At the DFT (PBEsol) level, In substituting for Ge (site 2 of 2) in Ge2Si3C3 (Pm) (1 in 8) shows a substitution energy of 0.1 eV.
According to BLYP, a Te-on-I substitution (site 2 of 2) in a sheet of Bi<sub>2</sub>I<sub>2</sub>SSe (1 in 12) (remark: doubtful: it includes the strain energy of another functional's geometry) has a substitution energy of 1.6 eV.
At the HSE06 hybrid DFT level, a Na-on-Zr substitution in Bi<sub>2</sub>FeHf<sub>3</sub>Zr<sub>3</sub> (P31m) (1 in 9) shows a substitution energy of 1.0 eV.
According to MS0, an Au-on-Li substitution in layered lithium niobite (1 in 8) (remark: doubtful: it includes the strain energy of another functional's geometry) has a substitution energy of 7.5 eV.
At the DFT (PBEsol) level, a Ta-on-Pd substitution in L12 Pd<sub>3</sub>Sn (1 in 24) (remark: doubtful) shows a substitution energy of 0.9 eV.
At the MS0 level, a Te-on-S substitution (next to 3 Cd and 3 Pb) in CdPb<sub>2</sub>S<sub>3</sub> (P-3m1) (1 in 27) (remark: doubtful: it includes the strain energy of another functional's geometry) shows a substitution energy of 0.6 eV.
At the r2SCAN+D3(BJ)-ATM level, Al substituting for Ga (6-fold site) in Y3Cu2Ga9 (C2/m) (1 in 18) (remark: doubtful: the cells may differ in a second way, such as a distortion that only some of them made, so their differences needn't come from the stated change) shows a substitution energy of 0.0 eV.
At the HSE06 hybrid DFT level, a Ga-on-Sn substitution in CrSe<sub>4</sub>SnZn (Imma) (1 in 4) shows a substitution energy of -0.9 eV.
According to DFT (PBEsol), a Pt-on-Mg substitution in chalcopyrite magnesium germanium diarsenide (1 in 8) has a substitution energy of 1.2 eV.
At the r2SCAN meta-GGA level, S substituting for Se (site 1 of 2) in Y4AsSe3 (I4/mmm) (1 in 12) shows a substitution energy of -0.4 eV.
At the DFT (PBEsol) level, a Mn-on-Sb substitution in Cu<sub>3</sub>SbSe<sub>4</sub> (I-42m) (1 in 4) shows a substitution energy of -0.3 eV.
At the DFT (PBEsol) level, a Ta-on-Np substitution in neptunium dihydride (NpH<sub>2</sub>) (Fm-3m) (1 in 16) (remark: not the ground state) shows a substitution energy of -0.6 eV.
According to PET-MAD-S 1.6 (machine-learned potential), a C-on-Ge substitution (6-fold site) in monoclinic CaGe<sub>2</sub>O<sub>5</sub> (1 in 8) has a substitution energy of 4.8 eV.
According to DFT (PBEsol), a Zn-on-Li substitution (6-fold site) in CoF<sub>6</sub>Li<sub>2</sub>Na (R3) (1 in 8) (remark: doubtful) has a substitution energy of 0.6 eV.
According to PET-OMAD-S (machine-learned potential), a P-on-Te substitution in Hf<sub>2</sub>Te<sub>3</sub> (R-3) (1 in 18) has a substitution energy of -0.3 eV.
According to DFT (PBEsol), a Co-on-Si substitution in Heusler Fe<sub>2</sub>MnSi (1 in 8) has a substitution energy of 2.6 eV.